An O atom (bonded to 1 In and 2 Ga; 2.74 Å from the defect) at interstitial H (charge -1; as a hydroxyl; nearest metals Ga at 2.3 Å, Ga at 2.4 Å, Ga at 3.0 Å, Ga at 3.0 Å and Ga at 3.1 Å) in amorphous InGaZnO4 of low density (5.53 g/cm³) was studied in LAK on r2SCAN geometries (remark: such values missed their lab check; a learned potential made the glass; metals trap two of the electrons, and in HSE06 such forms are almost never as stable as charge +1; includes a lasting rearrangement of the glass), where its ¹⁷O quadrupolar coupling constant C_Q equals 4.91 MHz.
An O atom (bonded to 1 In and 2 Ga at 1.88 to 2.14 Å) in amorphous mixed oxide of indium, gallium and zinc in the atomic proportions 4:1:1 (quenched sample no. 4, free of defects) was studied in LAK on r2SCAN geometries (remark: such values missed their lab check; a learned potential made the glass), where its ¹⁷O quadrupolar coupling constant C_Q equals 4.02 MHz.
An O atom (bonded to 1 In, 1 Ga and 2 Zn; to 2 In, 1 Ga and 1 Zn without the defect; 3.21 Å from the defect) at an O vacancy holding one H (charge -1; as H on metal; the missing O was bonded to 1 In, 1 Ga and 1 Zn; nearest metals Zn at 1.9 Å, In at 2.2 Å, Ga at 2.4 Å, Ga at 3.0 Å and Ga at 3.4 Å) in amorphous mixed oxide of indium, gallium and zinc in the atomic proportions 2:1:1 was studied in HSE06 on r2SCAN geometries (remark: such values missed their lab check; a learned potential made the glass; metals trap two of the electrons, and in HSE06 such forms are almost never as stable as charge +1; includes a lasting rearrangement of the glass), where its ¹⁷O quadrupolar coupling constant C_Q equals -2.59 MHz.
Within r²SCAN, an O atom (bonded to 3 In at 2.05 to 2.15 Å) in amorphous mixed oxide of indium, gallium and zinc in the atomic proportions 3:1:2 (quenched sample no. 5, free of defects) (remark: such values missed their lab check; a learned potential made the glass) is found to have a ¹⁷O quadrupolar coupling constant C_Q of 5.62 MHz and an electric field gradient asymmetry parameter of 0.49.
Within r²SCAN, an O atom (bonded to 2 In and 2 Zn; 3.42 Å from the defect) at interstitial H (charge -1; as a hydroxyl; nearest metals Zn at 2.6 Å, In at 2.7 Å, In at 2.7 Å, Zn at 2.9 Å and In at 2.9 Å) in amorphous mixed oxide of indium, gallium and zinc in the atomic proportions 2:1:2 (remark: such values missed their lab check; a learned potential made the glass; it may ionize in a larger cell; metals trap two of the electrons, and in HSE06 such forms are almost never as stable as charge +1) is found to have a ¹⁷O quadrupolar coupling constant C_Q of 1.31 MHz and an electric field gradient asymmetry parameter of 0.61.